1. monoclinic LiCu2FeO4 [C2/c]: DFT (r2SCAN) volume 9.5 Å³/atom
2. tetragonal YNi2Zn2 [I4/mmm]: DFT (LDA) volume 14.8 Å³/atom
3. hexagonal Cs2ThO3 [P63/mcm]: DFT (r2SCAN) volume 23.5 Å³/atom
4. monoclinic CaAl2SiO6 [Cc]: DFT (r2SCAN) volume 10.5 Å³/atom
5. tetragonal Nd3W2N6 [I4/mmm]: DFT (r2SCAN) volume 14.0 Å³/atom
6. ThCo3Zn2 [P6/mmm]: DFT (r2SCAN) volume 15.4 Å³/atom
7. orthorhombic Ta2Al [Cmmm]: DFT-PBE volume 17.2 Å³/atom
8. Nd3Tl4 [R-3]: DFT-PBE volume 29.6 Å³/atom
9. monoclinic Li3DyS3 [Pm]: DFT (r2SCAN) volume 19.4 Å³/atom
10. monoclinic Eu2ZrNb2O10 [C2/c]: DFT (r2SCAN) volume 12.5 Å³/atom
11. hexagonal VMoS4 [P-6m2]: r²SCAN+rVV10 volume 17.9 Å³/atom
12. monoclinic NaHSO4 [Cc]: r²SCAN+rVV10 volume 11.8 Å³/atom
13. tetragonal NaLi4F5 [I4/m]: hybrid DFT (HSE06) volume 9.1 Å³/atom
14. hexagonal MnRhSn [P63/mmc]: DFT (r2SCAN) volume 16.6 Å³/atom
15. orthorhombic Li7Si2O6(AsO4) [Pmn21]: DFT (r2SCAN) volume 10.0 Å³/atom
16. Na2NiMnO4 [P2/c]: r²SCAN+U volume 10.1 Å³/atom
17. monoclinic SnS2O7 [C2]: DFT-PBE volume 17.8 Å³/atom
18. monoclinic TcI2Cl2 [P2/c]: DFT (r2SCAN) volume 34.6 Å³/atom
19. rhombohedral (C3N3Cl3)(CCl4) [R3m]: r²SCAN+D4 volume 21.9 Å³/atom
20. rhombohedral Tm3Sc4S8 [R-3m]: DFT-PBE volume 19.9 Å³/atom
21. tetragonal CeCo5P3 [P4/mmm]: DFT (r2SCAN) volume 13.0 Å³/atom
22. monoclinic Fe(OH)3 [Pm]: r²SCAN+rVV10 volume 7.7 Å³/atom
23. rhombohedral LiCaAl(OH)6 [R3]: r²SCAN+rVV10 volume 7.9 Å³/atom
24. Ba3Ti3O10 [P4/mmm]: DFT-PBE volume 13.3 Å³/atom